{"formula": "Ti4VPd3", "sg": "P4/mmm", "case": "(110) face, 8.1 Å slab", "xc": "HSE12", "work function φ [eV]": 4.1}
{"formula": "Co2Pt2NiAl", "case": "(110) slab, thickness of about 8 Å, with substitution of the outermost Al by Cu", "xc": "DFT-LDA", "work function φ [eV]": 5.1}
{"formula": "SrNi2Ga2", "sg": "P4/nmm", "case": "(100) surface, 4.2 Å film", "xc": "GGA-PBEsol", "work function φ [eV]": 2.4}
{"formula": "Fe4Co3Pd", "sg": "I4/mmm", "case": "(100) surface, 9.6 Å film", "xc": "r2SCAN meta-GGA", "work function φ [eV]": 4.8}
{"formula": "Sc4SbTe3", "sg": "I4/mmm", "case": "(100) face, 11.6 Å slab", "xc": "HSE06 hybrid DFT", "work function φ [eV]": 3.4}
{"formula": "WPt3Ni", "case": "(010) slab, slab thickness of about 14 Å, surface indexed in the ordered cell", "xc": "HSE06 hybrid DFT", "work function φ [eV]": 5.3}
{"formula": "Sr2Ca", "sg": "I4/mmm", "case": "(110) face, 8.7 Å slab", "xc": "AM05", "work function φ [eV]": 1.0}
{"formula": "TiAl12", "sg": "Im-3", "case": "(001) face, 7.6 Å slab", "xc": "MS1", "work function φ [eV]": 4.2}
{"formula": "TiAgAl2", "sg": "I-4m2", "case": "(100) face, 9.7 Å slab", "xc": "GGA-PBEsol", "work function φ [eV]": 4.3}
{"formula": "YRh2Zn2", "sg": "P4/mbm", "case": "(101) face, 11.2 Å slab", "xc": "r2SCAN meta-GGA", "work function φ [eV]": 3.4}
{"formula": "TaNb3As2P2", "sg": "Cm", "case": "(010) surface, 5.1 Å film", "xc": "GGA-PBEsol", "work function φ [eV]": 4.6}
{"formula": "V", "case": "(0001) slab, thickness of about 11 Å, with substitution of the outermost V by Ti", "xc": "HSE06 hybrid DFT", "work function φ [eV]": 3.1}